Simulation summary

## hydroxylated α-Al<sub>2</sub>O<sub>3</sub>(0001) termination with 15.3 μ-OH/nm², Co atom (in a molecule with no bond to the surface; bonded to 5 C and Co; one of 2 alike) of intact adsorbed dicobalt hexacarbonyl tert-butylacetylene, θ = 0.73 nm⁻²
r2SCAN+rVV10 results
shortest Co–C bond length: 1.74 angstrom
longest Co–C bond length: 1.98 angstrom
length of the Co–Co bond: 2.46 angstrom
vertical position with respect to the top non-H surface atom prior to adsorption: 4.1 angstrom